Simulation summary

Calculations on adsorbed Ir(CH2CHCH2)(CO)3 on Ir(111) with preadsorbed CH2CHCH2 at 3.1 per nm² (1.61 nm² cell) with rev-vdW-DF2 (remark: a bond is so stretched that an adsorbate may be little more than its pieces; a ligand is bound by another atom than usual) yield a d_min(Ir_ads-Ir_surf) of 2.71 angstrom, a shortest C-Ir distance (adsorbate C, surface Ir) of 1.95 angstrom, a maximum Ir-C bond length within the adsorbate of 2.26 angstrom, a d_max(C-C) within the adsorbate of 1.43 angstrom and a maximum C-O bond length within the adsorbate of 1.25 angstrom.